Calculated properties

formula; symmetry; system; method; remark; result
SrPd2Si2; I4/mmm; r2SCAN structure; LAK + Boltzmann transport with a constant relaxation time; "the same calculation in r2SCAN missed its lab check on Hall coefficients for a constant mean free path; a component's sign depends on the scattering that is assumed"; "ordinary weak-field Hall coefficient at 295 K (negative if electron-like) (field along a) 1.10 ×10⁻¹⁰ m³/C; ordinary weak-field Hall coefficient at 295 K (negative if electron-like) (field along c) -0.584 ×10⁻¹⁰ m³/C; ordinary weak-field Hall coefficient at 295 K (negative if electron-like) (averaged over directions) 0.539 ×10⁻¹⁰ m³/C"
initially bare C-type (bixbyite) In2O3(111) after HF adsorption to a surface coverage of 0.6 per square nanometer; -; periodic surface cell, 1.78 nm² in area; r2SCAN+rVV10; from a provisional projection; "mean F-In ICOHP (added F bonded to 2 In) -2.83 eV; mean F-In bond order ICOBI (added F bonded to 2 In) 0.30"
NH2 + bare wurtzite ZnO(10-10) system; -; molecular adsorbate, areal density 0.75 nm⁻²; r2SCAN+rVV10; "not checked against measurements; a self-trapped state could be lower; the gap nearly closes, so it's sensitive to the cell and method"; adsorption energy (negative if bound) -1.44 eV
Sn_W–V_S complex in free-standing monolayer 2H-WS2; -; -; HSE; such sites, shapes and spins missed their lab check; "distance from the Sn atom to its nearest neighbour, S (charge -1) 2.60 Å; Bader charge of the Sn atom (charge -1) 1.19 e; net spin moment (charge -2) 0.0 μB; distance from the Sn atom to its nearest neighbour, S (charge -2) 2.57 Å; Bader charge of the Sn atom (charge -2) 1.23 e"